Computed values

DFT (PBE) predicts that EuGd$_{2}$Se$_{4}$ in I$\bar{4}$2d has a net spin moment of 0.00 μ_B/atom.
r²SCAN+rVV10 gives Hg$_{4}$MnS$_{5}$ in R3m a V/N of 24.7 Å³ per atom.
an optimally tuned hybrid (PBE-based) gives MgSiO$_{2}$(OH)$_{2}$ in Pm a computed E$_{g}$,dir − E$_{g}$,fund (OT hybrid functional) of 0.00 eV, a tuned short-range Fock exchange fraction α of 35.2 % and a spread of the WF selected for tuning of 0.91 Å².
DFT (PBE) predicts that MgNiMn2F8 in P2 has a net spin moment of 0.67 μ_B/atom.
r2SCAN meta-GGA gives CsYHgF6 in Pmmm an E$_{f}$ of -3.09 eV/atom.
r2SCAN meta-GGA predicts that Fe$_{2}$GeN$_{3}$ in Cmc2$_{1}$ has a max. atomic moment of 3.24 μB, a μ_0M_s of 0.00 T, an absolute value of the spin polarization at E$_{F}$ of 0.0 % and a lowest energy among non-FM spin configurations, referenced to FM of -276 meV per magnetic atom.
r²SCAN+rVV10 gives dysprosium metaborate in R-3, No. 148 an E$_{f}$ of -2.92 eV/atom.
r2SCAN meta-GGA predicts that Li$_{5}$Ca$_{3}$MnN$_{6}$ in P2$_{1}$/m has a V/N of 11.8 Å³ per atom.
r²SCAN+rVV10 predicts that chlorine trifluoride oxide (ClOF$_{3}$) in Cm has a volumetric mass density of 2.62 g/cc, an energy relative to competing phases of 29 meV per atom and an atomisation energy per atom of 1.94 eV/atom.
HSE06 hybrid DFT gives Li$_{4}$TeO$_{5}$ in P$\bar{1}$ a net spin moment of 0.00 μ_B/atom.
r2SCAN meta-GGA gives CaIrPtB$_{2}$ in F222 a V/N of 14.9 Å³ per atom.
DFT (PBE) gives Re2O5F in P4/mmm a net spin moment of 0.00 μ_B/atom.